Calculated properties

wurtzite GaN with Sb on 8.33% of the cation sites, stress-free, one quasi-random Ga44Sb4N48 cell by r2SCAN meta-GGA (remark: not checked against measurements) → static dielectric constant perpendicular to c at fixed strain 12.30, c-axis static dielectric constant, strain-clamped 13.61
gaseous [Y(nPr)3]2 by PBE0-D3(BJ) → shortest Y-C distance, centre to ligand 2.339 Å, longest yttrium-carbon distance from centre to ligand 2.532 Å, IAO net atomic charge on the central yttrium atom 1.16 e, QTAIM charge on the central Y 1.97 e, M···M distance (M = central atom) 3.365 Å
Sc-doped wurtzite AlN with Sc on 25% of cation sites, (0001) film at -1% biaxial strain, one quasi-random Al36Sc12N48 cell by r2SCAN+rVV10 → effective coordination number of aluminum 4.0, mean bond length at Al sites 1.894 Å, effective coordination number of scandium 4.0, mean bond length at Sc sites 2.063 Å, effective coordination number of nitrogen 3.8, mean bond length at N sites 1.922 Å
interstitial molecular O₂ in amorphous In-Ga-Zn-O with In:Ga:Zn of 3:2:1, at a site beside a void where it rests at charge 0 as a triplet O2 molecule, with O bonded to In at 2.63 Å, and O bonded to no metal by HSE06 (relaxed in HSE06) (remark: a learned potential made the glass; not checked against measurements, and a related check on crystals missed; one site in one model) → effective correlation energy U 0.85 eV
the gas-phase reaction Zr(N(CH3)2)4 + cyclo[CH2SiH2CH2SiH2] → Zr(CH2SiH2CH2SiH2N(CH3)2)(N(CH3)2)3, second reactant: a molecular model of a carbosilane ring of two Si; surface modeled: a low-k organosilicate by r2SCAN-D4//ωB97X-D3(BJ) (remark: not checked against measurements; the new group bends back onto the metal, which a surface may not allow) → enthalpy of reaction at 298 K -73.7 kJ mol⁻¹
amorphous HfO2 with 6.7 OH per nm², dichlorobis(cyclopentadienyl)hafnium adsorbed on a full inhibitor layer of acetic acid (bound by AcOH + OH* → C2H3O2* + H2O; 6.7 per nm²), less one molecule per cell,, 1.19 nm² cell, gas at 10 Pa by transition-state theory on HSE06-D3(BJ)//r2SCAN+rVV10 (remark: not checked against measurements; a better pose may have been missed; one patch of a glass that a learned potential made; with estimated vibrations) → base-10 logarithm of the equilibrium fractional coverage of the intact adsorbate at 250 °C, without reactions -6.8
CF₄ adsorbed on TiN(111) with a full monolayer of O at the next N lattice sites and 1/3 ML H bonded to the O, coverage 1.08 per nm², intact by vdW-DF2 (remark: not checked against measurements; an idealized termination) → adsorption energy (negative if bound) -0.26 eV
gas-phase reaction Al(C2H5)2F → AlH(C2H5)F + C2H4 by rev-vdW-DF2//PBE0-D3(BJ) (remark: the same calculation in ωB97M-V missed its lab check) → reaction enthalpy at 298 K 115.4 kJ mol⁻¹
an O vacancy in amorphous In-Ga-Zn oxide (In:Ga:Zn = 4:2:3), 168-atom sample no. 2 by r2SCAN meta-GGA (remark: a learned potential made the glass; not checked against measurements) → mean energy over all O sites relative to the most stable form found, charge +2, each only locally relaxed 1.51 eV, width (σ) of the energy distribution over all O sites, q = +2, each only locally relaxed 0.63 eV
Co (#225), freestanding 0.49 nm (110) film, 4 atomic layers, 300 K, current along [1-10], by projection on atomic spheres by DFT (PBEsol) → layer-resolved ballistic conductance fraction (layer 1 from the top) 24.4 %, layer-resolved ballistic conductance fraction (layer 2 from the top) 25.6 %
a shorted capacitor of wurtzite Al0.67Sc0.33N (0001) between Al(111) electrodes, 16 cation planes thick, ordered alloy with zigzag chains of the rarer cation, fcc Al strained to fit the film, abrupt single-domain model by PBEsol with a finer k-mesh on r2SCAN+rVV10 geometries (remark: the same calculation in r2SCAN+rVV10 missed its lab check; an electrode reconstructed; includes any change in the interface's bonding) → ΔΦ_B for electrons (P away from electrode − P toward electrode) -0.18 eV
hcp Ru(0001) / B32 LiAl(110) junction, listed from the bottom up, matched at 14:3 surface cells, strained by up to 2.2%, each crystal's close-packed rows turned from the last one's by 4° by r2SCAN meta-GGA (remark: this method missed its lab check; an idealized interface; a lower structure may exist) → work of adhesion between lower ruthenium and upper LiAl 3.30 J/m2
gas-phase reaction Ag(NEt2) → Ag + NEt2 by PBE0-D3(BJ) (remark: not checked against measurements) → bond dissociation enthalpy at 298 K 113.9 kJ mol⁻¹, ΔS_rxn at 298 K and 1 bar 130 J/(mol K)
gas-phase Si(O)H fragmenting into SiO and atomic hydrogen by r2SCAN-D4//ωB97X-D3(BJ) (remark: not checked against measurements) → ΔE_diss(0 K) 1.19 eV
wurtzite GaN with Mg on 2.08% of the cation sites and O on 2.08% of the anion sites, stress-free, one quasi-random Ga47MgN47O cell by DFT (PBEsol) (remark: the same calculation in r2SCAN+rVV10 missed its lab check) → optical dielectric constant normal to the c-axis 5.80, ε∞ (E ∥ c) 5.98
wurtzite GaN (P63mc), Ir on Ga's site by r2SCAN with HSE06 band edges (remark: such peaks were too low in GaN) → luminescence band maximum for radiative capture of an electron by the defect with charge +2 1.23 eV